DFT results

Formula & Symmetry & System & Functional & Remark & Result \\
\hline
InMoO4F & C2/m & CB electrons & HSE06 + SOC & - & Seebeck coefficient at 300 K and a carrier concentration of 1e+18 cm⁻³ -683 μV K⁻¹; Seebeck coefficient at 300 K and a carrier concentration of 1e+19 cm⁻³ -485 μV K⁻¹; Seebeck coefficient at 300 K and a carrier concentration of 1e+20 cm⁻³ -288 μV K⁻¹; Seebeck coefficient at 300 K and a carrier concentration of 1e+21 cm⁻³ -106 μV K⁻¹ \\
WO(P2O7) & C2/m & positive charge carriers (holes) & r²SCAN + SOC & The holes are so heavy that they may hop rather than move in bands, which the calculation assumes & Seebeck coefficient at 300 K and a carrier concentration of 1e+18 cm⁻³ 742 μV K⁻¹; Seebeck coefficient at 300 K and a carrier concentration of 1e+19 cm⁻³ 544 μV K⁻¹; Seebeck coefficient at 300 K and a carrier concentration of 1e+20 cm⁻³ 345 μV K⁻¹; Seebeck coefficient at 300 K and a carrier concentration of 1e+21 cm⁻³ 136 μV K⁻¹ \\
LiGe2N3 & Cmc2_1 & CB electrons & r²SCAN + SOC & - & Seebeck coefficient at 300 K and a carrier concentration of 1e+18 cm⁻³ -345 μV K⁻¹; Seebeck coefficient at 300 K and a carrier concentration of 1e+19 cm⁻³ -161 μV K⁻¹; Seebeck coefficient at 300 K and a carrier concentration of 1e+20 cm⁻³ -45 μV K⁻¹ \\
RbLiS & P4/nmm & CB electrons & r²SCAN + SOC & - & Seebeck coefficient at 300 K and a carrier concentration of 1e+18 cm⁻³ -361 μV K⁻¹; Seebeck coefficient at 300 K and a carrier concentration of 1e+19 cm⁻³ -175 μV K⁻¹; Seebeck coefficient at 300 K and a carrier concentration of 1e+20 cm⁻³ -52 μV K⁻¹ \\
YAl2N3 & Cmc21 & electrons & r²SCAN + SOC & - & Seebeck coefficient at 300 K and a carrier concentration of 1e+18 cm⁻³ -445 μV K⁻¹; Seebeck coefficient at 300 K and a carrier concentration of 1e+19 cm⁻³ -251 μV K⁻¹; Seebeck coefficient at 300 K and a carrier concentration of 1e+20 cm⁻³ -92 μV K⁻¹; Seebeck coefficient at 300 K and a carrier concentration of 1e+21 cm⁻³ -26 μV K⁻¹ \\
In6WO12 & R-3 & positive charge carriers (holes) & r²SCAN + SOC & The holes are so heavy that they may hop rather than move in bands, which the calculation assumes & Seebeck coefficient at 300 K and a carrier concentration of 1e+18 cm⁻³ 763 μV K⁻¹; Seebeck coefficient at 300 K and a carrier concentration of 1e+19 cm⁻³ 565 μV K⁻¹; Seebeck coefficient at 300 K and a carrier concentration of 1e+20 cm⁻³ 367 μV K⁻¹; Seebeck coefficient at 300 K and a carrier concentration of 1e+21 cm⁻³ 174 μV K⁻¹ \\
ZnHfN2 & I4_1/amd & positive charge carriers (holes) & HSE06 + SOC & - & Seebeck coefficient at 300 K and a carrier concentration of 1e+18 cm⁻³ 555 μV K⁻¹; Seebeck coefficient at 300 K and a carrier concentration of 1e+19 cm⁻³ 358 μV K⁻¹; Seebeck coefficient at 300 K and a carrier concentration of 1e+20 cm⁻³ 174 μV K⁻¹; Seebeck coefficient at 300 K and a carrier concentration of 1e+21 cm⁻³ 49 μV K⁻¹ \\
NaYMgWO6 & P21 & electrons & HSE06 + SOC & The electrons are so heavy that they may hop rather than move in bands, which the calculation assumes & Seebeck coefficient at 300 K and a carrier concentration of 1e+18 cm⁻³ -682 μV K⁻¹; Seebeck coefficient at 300 K and a carrier concentration of 1e+19 cm⁻³ -484 μV K⁻¹; Seebeck coefficient at 300 K and a carrier concentration of 1e+20 cm⁻³ -294 μV K⁻¹; Seebeck coefficient at 300 K and a carrier concentration of 1e+21 cm⁻³ -137 μV K⁻¹ \\